Calculated properties

Formula & Case & Functional & Remark & Result \\
\hline
gaseous Co(CO)(NO)(SMe2) & name: carbonyl(dimethyl sulfide)(nitrosyl)cobalt & B2GP-PLYP-D3(BJ)//ωB97X-D3(BJ) & not checked against measurements; not a one-electron transition, so may not be a spectrum's first strong band & VDE (anion) 1.33 eV \\
gaseous IrClBr3 & name: tribromochloroiridium & ωB97M-V//ωB97X-D3(BJ) & not checked against measurements & VDE (anion) 4.87 eV \\
gaseous Pt(OH)2 & name: dihydroxoplatinum & PBE0-D3(BJ)//ωB97X-D3(BJ) & not checked against measurements & VDE (anion) 2.62 eV \\
gaseous BCl3(NH3) & name: amminetrichloroboron & PBE0-D3(BJ)//ωB97X-D3(BJ) & not checked against measurements; the ion is at best metastable & vertical photodetachment energy of the anion (loosely associated fragments) 2.08 eV \\
gaseous RhCp(NMe3) & name: (cyclopentadienyl)(trimethylamine)rhodium & ωB97M-V//ωB97X-D3(BJ) & not checked against measurements; a ground state's spin is unsure; the ion is at best metastable & VDE (anion) 0.45 eV \\
gaseous CF3I & name: trifluoroiodomethane & B2GP-PLYP-D3(BJ)//ωB97X-D3(BJ) & not checked against measurements; spin-contaminated & VDE (anion) 2.99 eV \\
gaseous In(O)H & name: hydridooxoindium & ωB97M-V//ωB97X-D3(BJ) & not checked against measurements; spin-contaminated & VDE (anion) 1.93 eV \\
gaseous Ir(C5Me5) & name: (pentamethylcyclopentadienyl)iridium & ωB97M-V//ωB97X-D3(BJ) & not checked against measurements & VDE (anion) 0.94 eV \\